DFT results

According to DFT (r2SCAN), CaEuCu2Sb2 in P-3m1 has a σ_abs/V for a small spherical nanoparticle in water at λ = 400–700 nm of 13 μm²/μm³ and a σ_abs/V for a small spherical nanoparticle in water at λ = 700–1350 nm of 1.4 μm²/μm³.
At the DFT (r2SCAN) level, RbSr2F6 in Fmmm shows a density of states at the Fermi level of 0.25 per eV per atom.